First-principles data

| crystal | case | method | remark | mean length of the intact back bonds to F before the modification (lifted surface Ge bonded to 1 F of the added atoms) [Å] | mean length of the intact back bonds to F after the modification (lifted surface Ge bonded to 1 F of the added atoms) [Å] |
|---|---|---|---|---|---|
| fluorinated rutile GeO2(110), with 5.6 terminal F and 5.6 bridging F per nm², after replacing 3.7 O per nm² by 2 F each | 1.07 nm² cell | r2SCAN+rVV10 | a rebuilt layer, which a real surface needn't reach; sensitive to the slab's thickness | 1.916 | 1.697 |